{"compound": "α-cristobalite SiO2(101) surface with 4.9 single silanol groups per nm²", "system": "Si atom (in C6H18ClSb2Si2; bonded to 3 C and Sb; one of 2 alike) of the adsorbed product of the step O-SbCl2* + Sb(SiMe3)3 → O-SbCl(Sb(SiMe3)2)* + SiMe3Cl (earlier: SbCl3 binds at O-H and loses Cl as HCl), surface coverage 0.61 nm⁻²", "method": "r2SCAN ΔSCF on r2SCAN+rVV10 geometries", "remark": "its lab check passed, but had no case like this; the product may have lower forms", "initial-state contribution to the substrate-referenced silicon 2p3/2 binding-energy shift [eV]": -2.06}
{"compound": "bare (111)-oriented iridium surface", "system": "Si atom (in a molecule with no bond to the surface; bonded to 3 H and N) of intact adsorbed SiH3(NiPr2), surface coverage 0.98 nm⁻²", "method": "r2SCAN ΔSCF on r2SCAN+rVV10 geometries", "remark": "not checked against measurements; at best metastable, as a reacted form is lower", "initial-state part of the Si 2p3/2 shift (relative to Si bonded to 3 H and N in gaseous SiH3(NiPr2), after adding the adsorbate-free surface's work function) [eV]": 0.72}